Computed values

Calculations on Li2Sr4(O2)5 (P2_1/c, No. 14) with DFT (r2SCAN) yield a mean atomic volume of 13.3 Å3/atom.

Calculations on a Li4Ca3Si2N6(0 0 1) slab (C2/m, No. 12) with DFT (r2SCAN) (remark: may be polar) yield a surface energy per unit area of 1.43 J m-2.

Calculations on MnAt2 (P-3m1, No. 164) with r2SCAN+rVV10 yield a mean atomic volume of 36.3 Å3/atom.

With r2SCAN+rVV10, we obtain for the (0001) surface of Sb7Te (R-3m) a surface energy per unit area of 0.21 J m-2.

With r2SCAN+U, we obtain for K2Ni2Ti2O7 (P-31m) a net magnetic moment μ of 0.00 Bohr magnetons per atom.

With hybrid DFT (HSE06), we obtain for Mg2As2O7 (P21/c) a calculated bandgap energy of 4.95 eV.

With DFT (r2SCAN), we obtain for anti-Ruddlesden–Popper Ca4As2O a calculated density of 3.42 g/cm3, an energy above the lowest-energy combination of other phases of -51 meV per atom and a cohesive energy of 4.37 eV atom⁻¹.

With an optimally tuned hybrid, we obtain for K2MgP2S6 (P2_1/c, No. 14) a calculated bandgap energy of 5.20 eV.